Calculated properties

According to DFT (r2SCAN), monoclinic AuClCs3I2Rb in Pm (remark: doubtful) has a hole mass (harmonic mean over directions) of 1.661 m_e.
At the LMBJ level, trigonal AlAuS2 in P3m1 shows a hole mass (harmonic mean over directions) of 0.675 m_e.
According to hybrid DFT (HSE06), tetragonal AuGaSe2 in I-42d (remark: doubtful: the gap is so narrow that the bands may be inverted) has a hole mass (harmonic mean over directions) of 0.079 m_e.
According to SCAN+rVV10, rhombohedral mercuric hexafluorosilicate in R-3 has a hole mass (harmonic mean over directions) of 2.630 m_e.